## adsorbate-free Rh (111) facet, surface Rh atom (bonded to 9 Rh, and to I of the adsorbate; 0.1 Å above the adsorbate-free surface's top heavy atom; one of 3 alike) beside reacted HI (split into I (on Rh) and H (on Rh)), coverage = 1.01/nm2
RPBE ΔSCF on r²SCAN+rVV10 geometries results
remark: its lab check passed, but had no case like this; other products may be lower
BE(Rh 3d5/2) relative to the Fermi edge with single-line experimental calibration: 306.87 eV
XPS chemical shift of Rh 3d5/2 from the substrate component: -0.35 eV